r2SCAN+rVV10 gives a surface Mo atom (bonded to 10 Mo, and to 3 C of the adsorbate; level with the adsorbate-free surface's top heavy atom) beside intact adsorbed aniline on Mo(110) (clean surface) (at a coverage of 0.89/nm²) a shortest Mo–Mo bond length of 2.70 Å, a Mo-Mo bond length (max) of 3.17 Å, a minimum substrate–adsorbate bond length d(Mo–C) of 2.20 Å and a largest Mo(surface)–C(adsorbate) bond distance of 2.54 Å.